Compound, Space group, Functional, Bulk modulus B0 [GPa]
BaCu2Si, C2/m, PBEsol, 64
InAl4P4As, Imm2, MACE-MPA-0 (machine-learned potential), 87
Hf1 S6 Sn2, "C2/m, no. 12", MACE-MPA-0+D3(BJ) (machine-learned potential), 46
Mg1 O6 Ti3, "R-3, no. 148", PBEsol, 155
Mo1 Ta5, "P-3m1, no. 164", PET-OMat-S (machine-learned potential), 194
As1 Ba1 La1, "Fmmm, no. 69", PET-OMat-S (machine-learned potential), 31
Te1 Ti5, "Cmmm, no. 65", PBEsol, 119
Ca2 In3 Mg1 Sr2, "R3m, no. 160", r2SCAN, 31